amorphous In-Ga oxide (In:Ga = 1:2), Ga atom (bonded to 4 O; 3.76 Å from the defect) at an O vacancy (charge +2; the missing O was bonded to 1 In and 2 Ga; nearest metals In at 1.9 Å, Ga at 2.0 Å, Ga at 2.1 Å, In at 3.3 Å and In at 3.4 Å) | LAK on r2SCAN geometries (remark: such values missed their lab check; a learned potential made the glass; includes a lasting rearrangement of the glass) | C_Q(⁷¹Ga) -19.9 MHz
monoclinic hafnium oxide, Mg in an interstitial position (Mgᵢ), in the lowest form on its migration path | r²SCAN (remark: a rival form or path lies close; not checked against measurements) | relaxation volume at charge +2, Fermi level at the top of the valence band 6.9 Å3 | relaxation volume ΔV_rel of the +2 charge state, Fermi energy at the conduction band edge 8.6 Å3
methylated amorphous SiO₂ with 2.8 Si-CH₃/nm² and 1.4 OH/nm² (model of SiOCH), reaction AsH3 → AsH2* + H* (with the H going to the surface's O, opening one of the surface's Si-O bonds), 1.45 nm² cell | r2SCAN+rVV10 (remark: this method missed its lab check on barriers; a lower path may exist; one patch of a glass that a learned potential made; the slab may have a lower form) | activation energy Ea referenced to the adsorbed state 2.67 eV | apparent barrier (transition state vs. separated reactants) 2.30 eV
amorphous InGaZnO4, 21 non-hydroxyl O atoms (those within 4 Å of the defect) at an O vacancy holding two H (charge +2; as one H on metal and a hydroxyl; the missing O was bonded to 3 In; nearest metals In at 2.0 Å, In at 2.1 Å, In at 2.3 Å, Zn at 3.1 Å and In at 3.2 Å) | r²SCAN (remark: not checked against measurements; a learned potential made the glass; without the cell's charged background, about 0.2 eV higher per unit of positive charge) | average initial-state O 1s BE shift vs. the same atoms in the defect-free cell 0.04 eV